Q: What does PET-OMAD-S (machine-learned potential) give for tetragonal RhCuAl<sub>4</sub> (space group I422) (remark: without LO-TO splitting)?
A: The highest-frequency Γ mode without LO–TO splitting is 345 cm-1.

Q: What does PBEsol give for trigonal RuNi<sub>2</sub>Si<sub>6</sub> (space group P-3m1) (remark: without LO-TO splitting)?
A: The highest-frequency Γ mode without LO–TO splitting is 398 cm-1.

Task: estimate the MACE-MPA-0 (machine-learned potential) result for monoclinic ordered NiGe<sub>0.5</sub>Si<sub>0.5</sub> (space group P2<sub>1</sub>/m) (remark: without LO-TO splitting).
Answer: highest-frequency Γ mode without LO–TO splitting 355 cm-1

Q: What does MACE-MPA-0 (machine-learned potential) give for tetragonal TiNb<sub>2</sub>CN<sub>2</sub> (space group I4mm) (remark: without LO-TO splitting)?
A: The highest-frequency Γ mode without LO–TO splitting is 615 cm-1.

Task: estimate the PET-OMAD-S+D3(BJ) (machine-learned potential) result for monoclinic Ir<sub>2</sub>SbAsS<sub>2</sub> (space group P2<sub>1</sub>) (remark: without LO-TO splitting).
Answer: highest-frequency Γ mode without LO–TO splitting 394 cm-1

Q: What does MACE-MPA-0+D3(BJ) (machine-learned potential) give for triclinic ordered Sb<sub>2</sub>Se<sub>1.5</sub>Te<sub>1.5</sub> (space group P-1) (remark: without LO-TO splitting)?
A: The highest-frequency Γ mode without LO–TO splitting is 185 cm-1.

Task: estimate the PBE result for tetragonal HfTi<sub>2</sub>N<sub>3</sub> (space group I4/mmm) (remark: without LO-TO splitting).
Answer: highest-frequency Γ mode without LO–TO splitting 597 cm-1

Task: estimate the PBEsol result for In2GaAs2Sb (space group Cm) (remark: without LO-TO splitting).
Answer: highest-frequency Γ mode without LO–TO splitting 244 cm-1

Q: What does SevenNet-0 (machine-learned potential) give for rhombohedral ScZnInO<sub>4</sub> (space group R3m) (remark: without LO-TO splitting)?
A: The highest-frequency Γ mode without LO–TO splitting is 585 cm-1.

Q: What does Stillinger-Weber (force field) give for rhombohedral ordered Hg<sub>0.8</sub>Zn<sub>0.2</sub>Se (space group R3m) (remark: without LO-TO splitting)?
A: The highest-frequency Γ mode without LO–TO splitting is 310 cm-1.

Task: estimate the PBE result for trigonal MgCd<sub>3</sub>Se<sub>2</sub>Te<sub>2</sub> (space group P3m1) (remark: without LO-TO splitting).
Answer: highest-frequency Γ mode without LO–TO splitting 270 cm-1

Task: estimate the PET-OMat-S (machine-learned potential) result for orthorhombic MnFeCoNi (space group Pmm2) (remark: without LO-TO splitting).
Answer: highest-frequency Γ mode without LO–TO splitting 280 cm-1